Q: What does PBEsol give for LiZr2GaAl4 (P4/mmm, no. 123)?
A: The resistivity ρ at 300 K is 9.2 μΩ·cm.

Task: estimate the r2SCAN+rVV10, from the Fermi surface result for In13N3 (P3m1, no. 156).
Answer: mean plasma frequency 5.66 eV

Q: What does r2SCAN+rVV10 give for TmPtOS2Cl (P-3m1, no. 164) (temperature: 300)?
A: The κL (avg., isotopically pure, 300 K, r2SCAN-BTE) is 43.17 W m-1 K-1, the four-phonon (4ph) share of scattering among the phonons responsible for heat transport at 300 K from the Peierls–Boltzmann equation in r2SCAN is 4 % and the thermal-conductivity-weighted median phonon mean free path at 300 K from r2SCAN BTE calculations is 152.7 nm.

Task: estimate the r2SCAN result for GeP2 (Pmc2_1, no. 26).
Answer: crystal density 3.17 g cm⁻³

Q: What does r2SCAN, of the electrons alone give for LiGe2N3 (Cmc21)?
A: The optical refractive index is 2.195 and the birefringence magnitude is 0.062.

Task: estimate the r2SCAN result for CuGaGe2P4 (I-4).
Answer: crystal density 4.32 g cm⁻³, energy relative to competing phases -13 meV per atom and cohesive energy 3.75 eV atom⁻¹

Q: What does PBEsol with the coupling to phonons give for Sr2C6P (P-3m1, no. 164)?
A: The electronic specific heat coefficient γ is 5.17 mJ/(mol K²).

Task: estimate the Boltzmann equation in PET-MAD (on a structure that the potential relaxed and DFT didn't) result for SrZrAs2O8 (I-4, no. 82) (temperature: 300).
Answer: Λ50 at 300 K (phonon BTE, MLIP) 17.9 nm

Q: What does r2SCAN give for CaDyAlO4 (I4mm)?
A: The average volume per atom is 11.1 Å³ per atom.

Q: What does r2SCAN+rVV10 give for AgWO3(OH)·H2O (P2_1, no. 4)?
A: The average volume per atom is 10.3 Å³ per atom.

Task: estimate the r2SCAN+rVV10 result for CaNi2B2 (I4/mmm, no. 139).
Answer: enthalpy of formation -0.29 eV atom⁻¹

Task: estimate the r2SCAN+rVV10 result for LaZnSbO (P4/nmm).
Answer: calculated Kane energy parameter of the lowest vertical band-to-band transition 0.00 eV

Q: What does r2SCAN+rVV10 give for LaAcBr6 (P-6, no. 174) (temperature: 300)?
A: The four-phonon (4ph) share of scattering among the phonons responsible for heat transport at 300 K from the Peierls–Boltzmann equation in r2SCAN is 5 % and the thermal-conductivity-weighted median phonon mean free path at 300 K from r2SCAN BTE calculations is 16.0 nm.

Q: What does r2SCAN give for Li2BeCl4 (I-42m, no. 121)?
A: The average volume per atom is 21.7 Å³ per atom.

Q: What does r2SCAN give for BiTaO2F4 (I-4m2, no. 119)?
A: The net magnetic moment μ is 0.00 Bohr magnetons per atom.

Q: What does PBEsol give for La2Ru2I (P6_3/mmc, no. 194)?
A: The signed spin polarisation of the current (majority +, minority −) is 0.0 % and the intermediate-to-minimum plasma frequency ratio is 2.7.